Simulation summary

Compound & Symmetry & observed & Theory & Formation energy from the elements [eV per atom] \\
\hline
CrSF & Imma & - & DFT-PBE & -1.34 \\
TlMnO$_2$(OH)·H$_2$O & C2 & - & r2SCAN+U+rVV10 & -1.24 \\
cubic CsAuBr3 & Pm-3m, no. 221 & - & DFT (r2SCAN) & -0.99 \\
Li10Co5I24 & P-1 & - & r2SCAN+rVV10 & -0.73 \\
KLiPt & P6$_3$/mmc & - & DFT (r2SCAN) & -0.12 \\
δ-AlO(OH) & Pmn2$_1$ & AlO(OH) (γ, boehmite, Cmcm): formation enthalpy -236.09 kcal/mol (298 K) & DFT (r2SCAN) & -2.47 \\
hexagonal Y$_2$O$_3$ & P$\bar{3}$m1 & Y2O3 (C): formation enthalpy -1905.3 kJ/mol (298 K) & r2SCAN+rVV10 & -3.88 \\
Rb$_3$TlO$_3$ & P$\bar{1}$ & - & DFT-PBE & -1.05 \\